Calculated properties

Q: What does r2SCAN+D3(BJ)-ATM give for Ca<sub>3</sub>GeO<sub>5</sub> (P-43m)?
A: The E<sub>f</sub> is -2.81 eV per atom.

Task: estimate the r2SCAN+rVV10 result for Pb<sub>3</sub>Cl<sub>3</sub>IBr<sub>2</sub> (R3).
Answer: E<sub>f</sub> -1.26 eV per atom

Task: estimate the DFT (r2SCAN) result for BeZnGe2P2As2 (P1).
Answer: E<sub>f</sub> -0.27 eV per atom

Task: estimate the MACE-MPA-0 (machine-learned potential) result for MgHg<sub>2</sub>ZnO<sub>4</sub> (Cm).
Answer: E<sub>f</sub> -1.23 eV per atom

Task: estimate the r2SCAN+rVV10 result for Ag<sub>2</sub>CdTiS<sub>2</sub>Te<sub>2</sub> (Fmm2) (remark: doubtful: it includes the strain energy of another functional's geometry).
Answer: E<sub>f</sub> -0.57 eV per atom

Task: estimate the TM result for ZrNbAl6 (C2/m) (remark: doubtful: it includes the strain energy of another functional's geometry).
Answer: E<sub>f</sub> -0.45 eV per atom

Q: What does DFT-PBEsol give for Sc<sub>4</sub>Ga<sub>3</sub>N<sub>7</sub> (Immm)?
A: The E<sub>f</sub> is -1.21 eV per atom.

Task: estimate the hybrid DFT (HSE06) result for chalcopyrite CdGeAs<sub>2</sub> (I-42d).
Answer: E<sub>f</sub> -0.16 eV per atom
In the lab, it shows a formation enthalpy of -64.8 kJ/mol.

Q: What does DFT-PBEsol give for In<sub>4</sub>AlSb<sub>5</sub> (I-4)?
A: The E<sub>f</sub> is -0.08 eV per atom.

Q: What does DFT (r2SCAN) give for Ge<sub>5</sub>STe<sub>4</sub> (R-3m)?
A: The E<sub>f</sub> is -0.01 eV per atom.

Q: What does hybrid DFT (HSE06) give for Hg<sub>2</sub>Zn (P-3m1)?
A: The E<sub>f</sub> is 0.06 eV per atom.

Task: estimate the DFT (r2SCAN) result for InAl<sub>2</sub>P<sub>2</sub>N (Imm2).
Answer: E<sub>f</sub> -0.69 eV per atom

Q: What does r2SCAN+rVV10+SOC give for Ta<sub>2</sub>AgGa<sub>5</sub> (P4/mmm) (remark: doubtful: it includes the strain energy of another functional's geometry)?
A: The E<sub>f</sub> is -0.01 eV per atom.

Q: What does optPBE-vdW give for HfWTi<sub>2</sub>C<sub>4</sub> (Pmmm)?
A: The E<sub>f</sub> is -0.77 eV per atom.

Q: What does hybrid DFT (HSE06) give for YLaCu (Cmcm)?
A: The E<sub>f</sub> is -0.07 eV per atom.

Task: estimate the hybrid DFT (HSE06) result for RhCu<sub>2</sub> (Fd-3m).
Answer: E<sub>f</sub> 0.12 eV per atom